Computed values

Compound	Space group	Case	Theory	Mean atomic volume [Å³/atom]
NiMn2Se4	Fd-3m	-	SevenNet-l3i5 (machine-learned potential)	19
Sn2Cu5Ag	Pmm2, #25	(001)-plane biaxial strain: -0.8%	PET-OMAD-S (machine-learned potential)	15